hydroxylated monoclinic HfO2(-111), with 2.3 terminal OH and 2.3 bridging OH per nm², ordered monolayer of the silanetriol C8H20O3Si (O-H* + R-Si(OH)3 → O-Si(OH)2R* + H2O, R = octyl), 4.58 molecules per nm², 2 per cell by BEEF-vdW on rev-vdW-DF2 geometries (remark: this kind of calculation missed its lab check; such changes were mostly too negative; the silanes aren't cross-linked) → coating-induced vacuum level shift without band bending -0.96 eV
bare Al(111) surface, ordered monolayer of the thiol C8H18S (R-SH → RS* + ½ H2, R = octyl), packing density 4.15 molecules/nm², 2 per supercell by BEEF-vdW on rev-vdW-DF2 geometries (remark: this kind of calculation missed its lab check; such changes were mostly too negative; a thicker slab binds a little more weakly) → work function shift ΔΦ on coating -0.82 eV
bare Ta(110), ordered monolayer of the thiol C6H5F9S (R-SH → RS* + ½ H2, R = 1H,1H,2H,2H-perfluorohexyl), 2.61 molecules per nm², 1 per cell by rev-vdW-DF2 (remark: this kind of calculation missed its lab check; such changes were mostly too negative) → work function shift ΔΦ on coating -0.96 eV
bare Pt(111) surface, ordered monolayer of the carboxylic acid C13H26O2 (R-COOH → RCOO* + ½ H2, R = dodecyl), packing density 4.28 molecules/nm², 2 per supercell by BEEF-vdW on rev-vdW-DF2 geometries (remark: this kind of calculation missed its lab check; such changes were mostly too negative) → work function shift ΔΦ on coating -1.91 eV